DFT results

| Compound | Symmetry | System | Theory | Remark | Calculated E<sub>g</sub> [eV] | experiment |
|---|---|---|---|---|---|---|
| C6H2Cl2N2O | P212121 | on the lattice of C6H2Br2N2O | HSE06+D3(BJ) | - | 3.0 | - |
| Ru<sub>3</sub>Co<sub>3</sub>Ni | I4mm, No. 107 | -4.5% equibiaxial strain in (001) | HSEsol | - | 0.0 | - |
| YLu<sub>2</sub>TaO<sub>7</sub> | Cmcm, No. 63 | +2.25% equibiaxial strain in (001) | PBE0 | - | 5.7 | - |
| RuPtNi<sub>2</sub>Ge<sub>2</sub> | P4mm, No. 99 | - | PBEsol | - | 0.0 | - |
| Ca2Cr2O5 | P4/mmm | - | PBEsol+DMFT | not the ground state | 0.6 | - |
| K<sub>2</sub>N<sub>2</sub>Cl | C2/m, No. 12 | +2.25% uniaxial deformation along [100], cell otherwise fixed | LDA | - | 0.0 | - |
| N-Nb2O5 | C2/m | +2% biaxial strain in the (001) plane, other dimensions held | r2SCAN | - | 2.0 | unstrained Nb2O5 (phase not stated): band gap 3.4 eV (approximate) |
| SrCo<sub>2</sub>Ga<sub>5</sub> | Immm, No. 71 | - | HSE12s | - | 0.0 | - |
| Ta<sub>7</sub>W | R-3m, No. 166 | - | optB88-vdW | - | 0.0 | - |
| ScPt<sub>2</sub>Ga | Cmcm, No. 63 | - | HSE12s | - | 0.0 | - |
| HfZrPtS<sub>6</sub> | Cm, No. 8 | constrained to the HfZrPtSe<sub>6</sub> lattice | r2SCAN | - | 1.4 | - |
| ScAg<sub>5</sub> | C2/m, No. 12 | - | HISS+SOC | - | 0.0 | - |